First-principles data

- amorphous indium gallium zinc oxide with an atomic ratio of In:Ga:Zn = 2:2:1, O atom (bonded to 2 In and 1 Ga; 3.92 Å from the defect) at interstitial H (charge -1; as H on metal; nearest metals In at 1.9 Å, In at 2.0 Å, Zn at 2.5 Å, Ga at 2.7 Å and Zn at 3.1 Å): r²SCAN (remark: such values missed their lab check; a learned potential made the glass; usually not the lowest form at this charge; includes a lasting rearrangement of the glass) quadrupole coupling C_Q of ¹⁷O 4.25 MHz, field-gradient asymmetry η 0.19
- cubic LuRu (Pm$\bar{3}$m): r²SCAN (remark: not checked against measurements) ballistic conductance per area (across the (001) plane) 0.984 ×10¹⁵ S/m², ballistic conductance per area (across the (110) plane) 1.09 ×10¹⁵ S/m², ballistic conductance per area (across the (111) plane) 1.11 ×10¹⁵ S/m², ballistic conductance per area (mean over all planes) 1.07 ×10¹⁵ S/m²
- isolated neutral He–N diatomic system, lowest-energy electronic solution found, classical scattering integral over the repulsive part of the pair potential, energy as E$_{CM}$: scalar-relativistic Hartree-Fock (remark: not checked against measurements) momentum-transfer cross section (at 100 eV) 0.581 Å², momentum-transfer cross section (at 300 eV) 0.257 Å², momentum-transfer cross section (at 1000 eV) 0.0763 Å², momentum-transfer cross section (at 3000 eV) 0.0185 Å²
- single Pd adatom at a close-packed step on vicinal W(110): r2SCAN+rVV10 (remark: this method missed its lab check on metal adatoms; the slab's magnetism may be an artefact) adsorption energy at the step's foot, from the free atom (negative if bound) -5.323 eV
- the gas-phase dissociation GaF(OH)2⁻ → GaF(OH)⁻ + OH: ωB97M-V//ωB97X-D3(BJ) (remark: not checked against measurements) dissociation energy at 0 K 2.65 eV
- beta-trisilicon tetranitride (P6$_3$/m), complex formed by an oxygen-on-nitrogen substitution and a silicon monovacancy, Cs geometry, charge q = -3: r²SCAN (remark: further local modes may be missing) mean distance from O to 2 Si neighbours (for the defect's O) 1.625 Å, net spin moment 0 μB
- monoclinic indium gallium zinc oxide (P2/m), complex formed by a silicon-on-gallium substitution and interstitial oxygen, Ga and Zn ordered in rows, charge 0, spin 1/2, about C1 symmetry, nucleus: In with 6 O at 2.14 to 2.26 Å, 3.59 Å from the atom with the most spin: HSE (remark: this charge is never the stable one; the isotropic part lacks core polarization) principal ¹¹⁵In hyperfine value (smallest in size) 1.82 MHz, principal ¹¹⁵In hyperfine value (middle in size) 1.95 MHz, principal ¹¹⁵In hyperfine value (largest in size) 3.00 MHz
- a free-standing (110) film of 8 cation layers cut from polar orthorhombic (Pca21) ZrO2, polar axis c, bare: r2SCAN+rVV10 (remark: not checked against measurements) polar displacement in the film's middle as a share of the bulk's (along the bulk's direction) 96 %, polar displacement of the cations relative to the anions in the film's middle (in-plane magnitude) 0.278 Å, polar displacement of the cations relative to the anions in the film's middle (out-of-plane magnitude) 0.000 Å
- a-HfO$_2$ with a surface OH coverage of 6.7 per nm², reaction O-H* + HfCp(NMe2)3 → O-Hf(C5H5)(NMe2)2* + HNMe2 (HfCp(NMe2)3 = (cyclopentadienyl)tris(dimethylamido)hafnium) at a full inhibitor layer of bis(dimethylamino)dimethylsilane (bound by SiMe2(NMe2)2 + H* → SiC4H12N* + C2H7N; 1.7 per nm²), less one molecule per cell,, 1.19 nm² supercell: rev-vdW-DF2//r2SCAN+rVV10 (remark: not checked against measurements; one patch of a glass that a learned potential made) reaction energy (from the separated reactants to the adsorbed products) -1.12 eV, reaction energy (from the separated reactants to the separated products) -0.97 eV
- isolated neutral Ne–Y diatomic system, lowest-energy electronic state found: scalar-relativistic r2SCAN highest occupied orbital energy (0.5 Å apart) -4.00 eV, highest occupied orbital energy (0.6 Å apart) -2.36 eV, highest occupied orbital energy (0.7 Å apart) -3.04 eV, highest occupied orbital energy (0.8 Å apart) -3.09 eV, highest occupied orbital energy (0.9 Å apart) -2.66 eV, highest occupied orbital energy (1 Å apart) -3.57 eV
- RuF3⁻ + OH channel of dissociative attachment to RuF3(OH) in the gas phase: B2GP-PLYP-D3(BJ)//ωB97X-D3(BJ) (remark: not checked against measurements; a ground state's spin is unsure) thermochemical threshold energy at 0 K -0.27 eV
- amorphous indium gallium zinc oxide with an atomic ratio of In:Ga:Zn = 2:3:1, O atom (bonded to 2 In and 1 Zn; to 1 In, 1 Ga and 1 Zn without the defect; 2.45 Å from the defect) at an O vacancy holding two H (charge 0; as two H on metals; the missing O was bonded to 2 In, 1 Ga and 1 Zn; nearest metals In at 1.8 Å, Ga at 2.1 Å, Zn at 2.4 Å, In at 2.4 Å and In at 3.4 Å): r²SCAN (remark: such values missed their lab check; a learned potential made the glass) quadrupole coupling C_Q of ¹⁷O 4.54 MHz, field-gradient asymmetry η 0.05